Simulation summary

BaLaGaTaN3 [Cmcm] was studied in r2SCAN, where its total magnetic moment per atom equals 0.00 μB/atom.
MgAlAsTe [Pca21] was studied in HSE06, where its computed direct band gap equals 2.81 eV and its computed band gap with SOC equals 2.63 eV.
Within r2SCAN+rVV10, gold thallium antimonide (AuTlSb) [Pna21] is found to have a volume per atom of 26.2 Å^3/atom.
Within r2SCANh, Ca23HfW7PoO48 [P-1] is found to have a volume per atom of 12.9 Å^3/atom.
Ba8Ti3Ta4O24 [P-3m1] was studied in r2SCAN, where its ΔE_f equals -3.34 eV/atom.
Within the study of doping limits (r2SCAN, against HSE06's band edges), copper gallium sulfide (CuGa5S8) [P-4] is found to have a p-type pinning level E_pin − E_VBM of 0.51 eV, an E_C − E_F at the n-type doping limit of 0.68 eV and a lower of the n-type and p-type doping limits of 0.51 eV.
Within r2SCAN, intermetallic TiMnAl2 [P4/mmm] (remark: the magnetic order is undecided) is found to have a total magnetic moment per atom of 0.77 μB/atom.
Within r2SCAN, CALYO (CaYAlO4) [I4mm] is found to have a density of 4.67 g/cm³, an energy relative to competing phases of 16 meV/atom and a cohesive energy (E_coh) of 6.52 eV/atom.
Within r2SCAN, sodium zinc tantalum fluoride (NaZn2Ta2F15) [R-3c] is found to have a volume per atom of 14.4 Å^3/atom.
A Tc substitutional on Mo in lanthanum(III) molybdate (La2Mo3O12) [C2/c] was studied in the study of a defect in HSE06 (with r2SCAN's lattice and size correction), where its HSE06 defect acceptor level above the VBM equals 3.84 eV, its deepest defect level from the nearest band edge (HSE06) equals 2.20 eV and its HSE06 donor transition level of the dopant below the conduction-band minimum equals 2.20 eV.
zinc-blende indium antimonide was studied in HSE06, where its computed direct band gap equals 0.37 eV. As measured, it has a band gap of 0.18 eV (zincblende, 298 K).
Within r2SCAN, thallium protactinium oxide (TlPa7O19) [P-6c2] is found to have a total magnetic moment per atom of 0.00 μB/atom.
Ca3N2 [Ia-3] was studied in r2SCAN, where its ΔE_f equals -0.96 eV/atom. Experimentally, it has a formation enthalpy of -431 kJ/mol (298 K).
Within r2SCAN+rVV10, ZnGe4(AsO4)6 [R-3] is found to have an electron effective mass m* of 0.41 m₀.
Within RPBE, a (110) slab of barium gallium oxide (Ba3GaO) [Pm-3m] (remark: on (110), next to Ba and Ga) is found to have a ΔE‡(N2* dissociation, RPBE) of 1.44 eV, a RPBE energy barrier for dissociative chemisorption of N2(g) of 1.05 eV, a dissociative chemisorption energy of N2 with fragments on neighbouring sites at the RPBE level of -0.42 eV and an E_TS for N2 dissociation in RPBE of 1.05 eV.
actinium iodide (AcI3) [P21/m] was studied in r2SCAN+rVV10, where its K_0 equals 17 GPa.
NiGeSe [Pca21] was studied in r2SCAN, where its elastic shear modulus equals 72 GPa and its modulus of elasticity in tension equals 178 GPa.
Within HSE06, scandium nickel arsenide (ScNiAs) [P-62m] is found to have a computed energy band gap of 0.00 eV.
Within r2SCAN, intermetallic Mg3Ni2 [P21/m] is found to have a ΔE_f of -0.04 eV/atom.
A (111) slab of iron monoboride (FeB) [Cmcm] (slab: large) was studied in learned potential, on a structure that it relaxed and DFT didn't, where its ΔE_O* (MLFF energy and relaxation, not DFT-relaxed) equals -0.48 eV.
CaZnAsN3 [Cc] was studied in HSE06, where its volume per atom equals 13.1 Å^3/atom.
Within RPBE, a (110) slab of dinickel nitride (Ni2N) [P4/mmm] (slab: large) is found to have a ΔE_H2O* (RPBE) of -0.18 eV, a ΔE_NH3* (RPBE) of -0.53 eV and an E_ads(H2O) − E_ads(NH3) (RPBE) of 0.35 eV.
Within r2SCAN, the (111) C15 HfCo2 surface is found to have a specific surface energy of 2.70 J m-2.
KNb12C8Se8 [P-3m1] was studied in r2SCAN, where its density equals 6.03 g/cm³, its energy relative to competing phases equals 48 meV/atom, its cohesive energy (E_coh) equals 6.32 eV/atom and its density of states at the Fermi energy equals 0.36 per eV per atom.